compound	symmetry	functional	remark	energy of formation [eV per atom]
Al2Cu2Te3Se	C2	vdW-DF-cx	doubtful: it includes the strain energy of another functional's geometry	-0.3
GaIn3N2As2	Amm2	r2SCAN+rVV10	doubtful: it includes the strain energy of another functional's geometry	-0.1